First-principles data

CsLaTe2 (R3m) (+2.4% uniaxial strain along [11-20]) was studied in DFT-r2SCAN, where its volume equals 44.5 Å³/atom.

Within DFT-r2SCAN, TiVAl2 (P4/mmm) is found to have a volume of 15.0 Å³/atom.